Calculated properties

* CuRhSnSe4 (Imma), Cd substituting for Rh, 1 in 4: DFT (r2SCAN) lattice constant a 7.664 Å, lattice constant b 7.625 Å, lattice constant c 10.69 Å, mean distance from the doped site to its 6 nearest neighbours 2.755 Å, change in volume per atom 2.456 %
* Zr2PtPdGa2 (P-6m2): DFT (r2SCAN) lattice constant a 4.465 Å, lattice constant c 5.961 Å, density 10.06 g/cm³, mean distance to the nearest neighbour 2.708 Å, shortest distance between two atoms 2.578 Å
* SnAuCo2 (Pmmm), indium-for-gold substitution, 12.5% In-doped, +1% (100) epitaxial strain ({110} in tetragonal indexing): DFT (PBEsol) lattice constant a 3.556 Å, lattice constant b 3.974 Å, lattice constant c 4.033 Å, mean distance from the doped site to its 12 nearest neighbours 2.746 Å, change in volume per atom 0.450 %
* Ga5RhU (P4/mmm), tantalum-for-uranium substitution, site fraction 1/4: DFT (PBEsol) (remark: doubtful) lattice constant a 4.235 Å, lattice constant c 6.672 Å, mean distance from the doped site to its 14 nearest neighbours 2.955 Å, change in volume per atom -1.372 %
* In3Pd2 (P-3m1), rhenium-for-palladium substitution, site fraction 1/12: DFT (r2SCAN) lattice constant a 4.574 Å, lattice constant c 5.527 Å, mean distance from the doped site to its 11 nearest neighbours 2.877 Å, change in volume per atom 0.376 %
* PuGe3 (Pm-3m): DFT (PBEsol) (remark: not the ground state) lattice constant a 4.183 Å [experiment: a = 4.223 Å (cubic)]
* AlGeTe3, sheet: DFT (r2SCAN) lattice constant a 4.026 Å, lattice constant b 6.964 Å, height between the outermost atoms 8.075 Å
* plattnerite (PbO2), carbon-for-oxygen substitution, doped with 6.25% carbon: DFT (r2SCAN) lattice constant a 5.032 Å, lattice constant c 3.421 Å, mean distance from the doped site to its 3 nearest neighbours 2.274 Å, change in volume per atom 2.387 %
* GaFe3 (Cmcm): DFT (PBEsol) lattice constant a 5.096 Å, lattice constant b 8.823 Å, lattice constant c 4.113 Å, density 8.521 g/cm³, mean distance to the nearest neighbour 2.469 Å, mean distance from Ga to its 12 nearest neighbours 2.556 Å
* MoWNbSe6 (Cm): r2SCAN+D3(BJ) lattice constant a 12.90 Å, lattice constant b 3.363 Å, lattice constant c 10.06 Å, density 7.500 g/cm³, mean distance to the nearest neighbour 2.534 Å, β of the conventional cell 120.8 °
* Ga4YSr (I-4m2), scandium-for-strontium substitution, site fraction 1/5: DFT (r2SCAN) lattice constant a 4.212 Å, lattice constant c 14.95 Å, mean distance from the doped site to its 12 nearest neighbours 3.142 Å, change in volume per atom -2.915 %
* NiVBaAs2 (I-4m2): DFT (PBEsol) lattice constant a 3.961 Å, lattice constant c 12.90 Å, density 6.512 g/cm³, mean distance to the nearest neighbour 2.591 Å, shortest distance between two atoms 2.395 Å